Simulation summary

Calculations on intermetallic ReRuOs2 in Pmm2, No. 25 (element: Ru) with PBEsol, harmonic yield a root-mean-square displacement of Ru along one axis at 298 K by PBEsol of 0.045 Å.